Br [I4/mmm, no. 139] by r2SCAN+rVV10 → density of states within about 0.2 eV of the Fermi energy 0.418 states/eV per atom, average Fermi velocity 13.04 10⁵ m/s, ΔE relative to Cmce 213.6 meV/atom